DFT results

Q: What does scalar-relativistic r2SCAN give for the Sr–Tc pair (neutral atoms, isolated) (lowest-energy electronic solution found, classical scattering integral over the repulsive part of the pair potential, Tc impact on Sr at rest, energy as E_lab) (remark: not checked against measurements)?
A: The Sn at 212 eV is 492 eV Å², the Sn at 635 eV is 960 eV Å², the Sn at 2117 eV is 1780 eV Å² and the Sn at 6352 eV is 2770 eV Å².

Q: What does r2SCAN + transition-state theory give for H_i in a-Ga-Zn-O (Ga:Zn = 1:5) (S6 (150-atom structural model)) (remark: a learned potential made the glass; not checked against measurements)?
A: The H/D diffusivity ratio, DH/DD, at 100 °C is 1.4, the H/D diffusivity ratio, DH/DD, at 200 °C is 1.3, the H/D diffusivity ratio, DH/DD, at 300 °C is 1.3 and the H/D diffusivity ratio, DH/DD, at 400 °C is 1.3.

Task: estimate the dielectric-dependent range-separated hybrid r2SCAN result for Cl on As's site in free-standing monolayer arsenene (buckled honeycomb).
Answer: q at EF = E_VBM + Eg/2 0.00 e, stable charge state, max. 1 e and stable charge state, min. -1 e

Q: What does rev-vdW-DF2 give for SiH4 adsorbed on Si-terminated tetragonal MoSi2(112) precovered with 19.4 Mo per nm² (1.24 nm² cell) (remark: this method missed its lab check on clean surfaces; the surface itself rearranges; it may split as it lands; it binds differently on the clean surface)?
A: The ΔE_ads relative to the clean surface (positive = weaker adsorption) is -2.26 eV.

Task: estimate the ωB97M(2) with measured sublimation enthalpies result for the reaction RuCp2(g) + 25/2 O2(g) → Ru(s) + 10 CO2(g) + 5 H2O(g) (remark: the same calculation in ωB97M-V missed its lab check).
Answer: ΔH(298 K) of reaction -54.32 eV

Q: What does r2SCAN with semicore states give for an O atom (bonded to 2 In and 2 Zn at 2.01 to 2.59 Å) in amorphous In-Ga-Zn oxide (In:Ga:Zn = 5:1:6) (defect-free, quenched sample 2) (remark: such values missed their lab check; a learned potential made the glass)?
A: The oxygen-17 quadrupolar coupling C_Q is 2.88 MHz.

Task: estimate the rev-vdW-DF2 result for a pseudomorphic Os overlayer on Mo(110) (remark: the same calculation in r2SCAN+rVV10 missed its lab check on wetting).
Answer: differential formation energy per atom of monolayer 1, unstrained bulk metal reference (wetting if negative) 0.26 eV, layer 2 addition energy per atom, relative to the equilibrium bulk metal 0.57 eV, layer 3 addition energy per atom, relative to the equilibrium bulk metal 0.40 eV, excess surface energy of the monolayer-covered substrate over the bare substrate, bulk-metal reference 0.59 J m⁻², average energy per atom to desorb the whole first monolayer as free atoms 8.45 eV and energy per film atom to move the first monolayer from on top of the substrate to just below its top layer 0.29 eV

Task: estimate the r2SCAN+rVV10 result for scandium substituting for aluminum at the 180-degree domain wall on (11-20) in wurtzite AlN (inversion boundary with armchair structure, defects carrying charge 0, one in each 107 Å² of the wall plane) (remark: not checked against measurements).
Answer: defect–domain-wall binding energy (positive = attractive) 0.045 eV and defect energy offset between the two domains, magnitude 0.000 eV

Task: estimate the r2SCAN+rVV10 result for CH4/SiO2 (single molecule on a pristine free-standing hexagonal bilayer) (remark: r2SCAN+rVV10 missed its lab check on the few such cases measured).
Answer: ΔE (free gas → permeation TS) 1.83 eV, E(physisorbed system) − E(clean surface) − E(free adsorbate) -0.131 eV, energy change from the free gas to the well inside the opening 0.299 eV, Ea for membrane permeation (from the physisorbed state) 1.96 eV and E(highest point of passage) − E(well inside the opening) 1.53 eV

Task: estimate the r2SCAN-D4/SMD//B3LYP-D4 result for the aqueous cleavage of the Si-N bond of Si(NH2)3-NHSi(CH3)3 (a cluster model of SiCN) by H3PO4 (3 further explicit waters, etchant at 1 mol/L, associative path) (remark: this method missed its lab check; the change with temperature is unreliable; probably overstates the barrier, as another protonated group would leave first; ωB97M-V's Si-N barriers are far below those from measured etch rates).
Answer: log10 of the Eyring rate constant per bond (s⁻¹) at 80 °C and 1 M etchant 6.2 and log10 of the Eyring rate constant per bond (s⁻¹) at 160 °C and 1 M etchant 7.7

Task: estimate the HSE06 ΔSCF on r2SCAN+rVV10 geometries result for a Ga atom (bonded to 3 C, and to O of the surface) of intact adsorbed GaMe3 on amorphous InGaZnO4 surface at a coverage of 6.9 OH per nm² (adsorption density 0.86 nm⁻²) (remark: its lab check passed, but had no case like this; one small patch, and a learned potential made the glass; the surface is metastable, as it has a lower form; its calibration, in a metal, may not carry over; at best metastable, as a reacted form is lower).
Answer: Ga 2p3/2 XPS binding energy referred to the vacuum level of the surface before adsorption and calibrated to a single measured peak 1121.10 eV

Task: estimate the ωB97M(2)//PBE0-D3(BJ) result for the gas-phase reaction SbMe2(NH2) → SbMe2 + NH2 (remark: not checked against measurements).
Answer: DH_298 (bond dissociation enthalpy) 282.4 kJ mol⁻¹

Q: What does PBEsol give for diffusion of the Rh self-interstitial along the Σ3 (112)[1-10] symmetric tilt grain boundary in CsCl-type RhAl (remark: not checked against measurements)?
A: The Em along [1-10] is 0.68 eV, the Em along [11-1] is 1.27 eV, the lowest activation energy for migration along the boundary minus that in the bulk is 0.14 eV and the migration barrier in the easiest direction minus the bulk's, plus the segregation energy is -2.39 eV.

Q: What does r2SCAN+rVV10 give for perovskite SrTiO3 with 1 Ti replaced by Sc and 1 O by F in a supercell of 4 formula units (space group P1, fully optimized lattice, most stable atomic arrangement found) (remark: not checked against measurements)?
A: The O character of the VBM is 0.97 and the Ti character of the CBM is 0.93.

Q: What does DD-r2SCAN give for Zn on Ti's site in anatase TiO2 (I41/amd) (in its lowest form at each charge) (remark: not checked against measurements)?
A: The relaxation volume ΔV_rel of the -2 charge state, Fermi energy at the valence band edge is 4.3 Å^3, the relaxation volume in charge state -2 with the Fermi level at the conduction band minimum is 4.8 Å^3, the formation energy shift per percent of tensile biaxial (001) strain, q = -2, at EF = EV is -143 meV/% and the strain derivative of the defect formation energy under uniaxial tension along [100], charge state -2, Fermi level at the VBM is -57 meV/%.

Q: What does LAK on r2SCAN geometries give for an O atom (bonded to 2 Ga and 2 Zn at 1.91 to 2.09 Å) in amorphous In-Ga-Zn-O (In:Ga:Zn = 2:1:2) (quenched, defect-free, sample ID 1) (remark: such values missed their lab check; a learned potential made the glass)?
A: The oxygen-17 quadrupolar coupling C_Q is -2.80 MHz.

Q: What does ωB97M-V//ωB97X-D3(BJ) give for the gas-phase dissociative electron attachment e⁻ + InCl(OiPr) → InCl + OiPr⁻ (remark: not checked against measurements)?
A: The thermochemical threshold Eth(0 K) is -0.61 eV.

Q: What does r2SCAN + Boltzmann transport with a constant relaxation time give for L12 Ga3Sc (r2SCAN-relaxed structure) (remark: this method missed its lab check on Hall coefficients for a constant mean free path)?
A: The low-field ordinary Hall constant at 295 K (positive if hole-like) is -2.93 ×10⁻¹⁰ m³/C.

Q: What does transition-state theory on optB88-vdW//r2SCAN+rVV10 give for bis(ethylbenzene)molybdenum adsorbed on a full inhibitor layer of acetic acid (bound by AcOH + NH2* → C2H3O2* + NH3; 4.3 per nm²) on a-Si3N4 slab terminated by NH2 (4.3 nm⁻²) and NH (4.3 nm⁻²) (lateral cell area: 1.16 nm²) (remark: not checked against measurements; crowded by its periodic images; one patch of a glass that a learned potential made; the slab has a lower form; with estimated vibrations)?
A: The Arrhenius parameter Ea of molecular desorption at 250 °C is 1.12 eV, the common logarithm of k_des in s⁻¹ for the molecularly adsorbed species leaving intact at 150 °C is 5.1, the common logarithm of k_des in s⁻¹ for the molecularly adsorbed species leaving intact at 250 °C is 7.7 and the common logarithm of k_des in s⁻¹ for the molecularly adsorbed species leaving intact at 350 °C is 9.4.

Task: estimate the HSE06 on r2SCAN geometries result for an In atom (bonded to 6 O; 3.89 Å from the defect) at interstitial H (charge -1; as a hydroxyl; nearest metals In at 2.5 Å, In at 2.7 Å, Zn at 2.8 Å, Zn at 2.8 Å and In at 2.9 Å) in amorphous In-Ga-Zn oxide (In:Ga:Zn = 2:1:1) (remark: such values missed their lab check, which had only other elements; a learned potential made the glass; the structure isn't a minimum in HSE06; metals trap two of the electrons, and in HSE06 such forms are almost never as stable as charge +1; includes a lasting rearrangement of the glass).
Answer: ¹¹⁵In NMR quadrupolar coupling parameter C_Q 243 MHz

Q: What does ωB97M(2)//PBE0-D3(BJ) give for the gas-phase reaction Sn(NEt2)4 + H2S → Sn(NEt2)3(SH) + HNEt2 (remark: not checked against measurements; the reactants first form a complex; the barrier from the reactants' complex may be much higher)?
A: The enthalpy of activation at 298 K (one step, relative to separated reactants) is -0.6 kJ mol⁻¹.

Q: What does ωB97M-V/SMD//B3LYP-D4 give for the aqueous oxidation of the Si-Si bond of Si(AsH2)(SiH3)(OH)-SiH3 (a cluster model of silicon with arsenic) by peracetic acid (explicit solvation by 3 extra waters, 1 molar etchant, oxidation in more than one elementary step) (remark: this method missed its lab check)?
A: The in vacuo electronic energy contribution to the free energy of activation at 25 °C is 20.0 kJ mol⁻¹, the continuum solvation term of the activation Gibbs energy ΔG‡ at 25 °C is 1.8 kJ mol⁻¹, the zero-point energy contribution to the Gibbs free energy of activation at 25 °C is 6.2 kJ mol⁻¹, the thermal enthalpy contribution to ΔG‡ at 25 °C is -2.8 kJ mol⁻¹ and the entropic barrier −TΔS‡ at 25 °C is 61.9 kJ mol⁻¹.

Task: estimate the r2SCAN on r2SCAN+rVV10 geometries result for a C atom (in C10H9Ru; bonded to H, 2 C and Ru; one of 9 alike) of reacted RuCp2 (split into C10H9Ru (on Co) and H (on Co)) on clean Co(0001) (adsorption density 1.19 nm⁻²) (remark: other products may be lower).
Answer: ground-state QTAIM charge of C -0.10 e and range (max − min) of C 1s shifts over like atoms in the initial-state approximation 0.24 eV

Task: estimate the rev-vdW-DF2 result for NO on CsCl-type RuSi(110) with mixed Ru/Si termination (simulation cell of 0.97 nm² in the surface plane).
Answer: φ (coverage 8.2 nm⁻²) 5.32 eV, q_Bader per adsorbate (average, 8.2 nm⁻²) -0.81 e, φ (coverage 9.3 nm⁻²) 5.29 eV, q_Bader per adsorbate (average, 9.3 nm⁻²) -0.74 e, φ (coverage 10.3 nm⁻²) 5.76 eV and q_Bader per adsorbate (average, 10.3 nm⁻²) -0.66 e

Task: estimate the r2SCAN-D4//ωB97X-D3(BJ) result for gaseous Sc(NCO)3 (name: tris(isocyanato)scandium) (remark: not checked against measurements).
Answer: vertical ionization energy 9.83 eV, adiabatic ionization potential 9.93 eV, VEA 1.57 eV, electron affinity (adiabatic) 1.86 eV and first VDE of the corresponding monoanion 2.25 eV

Q: What does ωB97M-V//ωB97X-D3(BJ) give for the reaction AlOF(g) + e⁻ → AlF⁺(g) + O(g) + 2e⁻ (remark: not checked against measurements)?
A: The thermochemical threshold Eth(0 K) is 13.73 eV.

Task: estimate the rev-vdW-DF2 result for AlI adsorbed on the Al-terminated (110) surface of γ-TiAl.
Answer: ZPE change on adsorption 0.04 eV, net QTAIM charge on the adsorbate -0.35 e, work-function difference between the surface with and without the adsorbate, one adsorbate per 1.37 nm² 0.26 eV and highest harmonic vibrational frequency of the adsorbate 407 cm^-1

Task: estimate the LAK on r2SCAN geometries result for a Ga atom (bonded to 4 O; 3.00 Å from the defect) at interstitial H (charge -1; as H on metal; nearest metals Ga at 1.6 Å, Zn at 1.8 Å, Ga at 3.0 Å, Ga at 3.3 Å and Zn at 3.4 Å) in amorphous In-Ga-Zn-O (In:Ga:Zn = 1:3:2) (remark: such values missed their lab check; a learned potential made the glass; usually not the lowest form at this charge).
Answer: ⁷¹Ga QCC (C_Q) 20.0 MHz

Task: estimate the r2SCAN+rVV10 on rev-vdW-DF2 geometries result for an ordered monolayer of the alkyne C8H6 (Ge-H* + R-C≡CH → Ge-CH=CHR*, R = phenyl) on Ge(100)-(2×1), with one H on each dimer atom (3.13 molecules per nm², 2 per cell) (remark: not checked against measurements).
Answer: reaction energy per molecule relative to the uncoated surface and gas-phase molecules (negative = favorable) -2.40 eV

Task: estimate the r2SCAN on PBEsol geometries result for atomic site-swapping disorder in hexagonal niobium disilicide (P6222, #180) (long-range order parameter S = 0.90, with 1 fully ordered and 0 fully disordered).
Answer: Fermi-level DOS per atom 0.35 states/(eV atom) and E − E_perfect per atom 0.136 eV per atom

Q: What does PBEsol ΔSCF on r2SCAN+rVV10 geometries give for a C atom (bonded to 3 H and C; 0.6 Å above the adsorbate-free surface's top heavy atom) of intact adsorbed acetylacetone (enol) on amorphous Al2O3 surface at a coverage of 7.2 OH per nm² (adsorption density 0.90 nm⁻²) (remark: not checked against measurements; one small patch, and a learned potential made the glass; the surface is metastable, as it has a lower form)?
A: The ΔEB(C 1s) relative to C bound to 3 H and C (non-H neighbor at 1.49 Å) in the free Hacac molecule is -0.90 eV.

Q: What does PBE0-D3(BJ) on r2SCAN+rVV10 geometries give for the reaction Si-CH3 + HCl → Si-Cl + CH4 of one molecule with one Si-CH3 bond in a-SiC:H with 42 at.% H (modeled as Si40C44H60) (at one 1.87 Å bond picked for a low transition state, with the attacked Si bonded to 1 H and 3 C, and the leaving C to 3 H and 1 Si at angles of 107°, 112° and 114° to the bond) (remark: the same calculation in r2SCAN+rVV10 missed its lab check on reaction energies; the glass is a bond-switching model)?
A: The reaction energy (relative to the gas-phase molecule and pristine glass, by-product in the gas phase, negative if exothermic) is -1.19 eV.